Computed values

formula, space group, functional, volume [Å³ per atom]
HfRhNiSn, "F-43m, No. 216", r2SCAN, 16.1